Computed values

Task: estimate the r2SCAN on HSE06 geometries result for arsenic-site selenium neighboring a gallium vacancy in cubic GaAs (charge 0, spin 1, about Cs symmetry, nucleus: As with 4 Ga at 2.45 to 2.47 Å, 4.08 Å from the atom with the most spin, mean of 2 alike) (remark: the ground state is unsure).
Answer: quadrupole coupling eQVzz/h of ⁷⁵As 13.7 MHz and net spin on the atom (in its Voronoi cell) 0.047 electrons